DFT results

β-indium monoselenide in #194, Va_Se⁰ center, (0001) biaxial strain ε = +1.5%, 32-atom cell, In-rich limit; PBE+D3(BJ); formation energy 1.5 eV
TaW₂MoSe₈ in #25, Ta_W⁰ center (site 1 of 2), 24 atoms per supercell, pure elements as reference; DFT (PBE) (remark: doubtful: it includes the strain energy of another functional's geometry); formation energy -0.7 eV
NbW3Se8 in Pmm2, neutral Nb-on-W antisite (site 1 of 3), 24-atom cell, from the pure elements; rVV10; formation energy -0.9 eV
ordered Ga₀.₆Al₀.₄As₀.₄Sb₀.₆ in #8, Ga_Al⁰ center, 30 atoms per supercell, pure elements as reference; SevenNet-l3i5 (machine-learned potential); formation energy 0.1 eV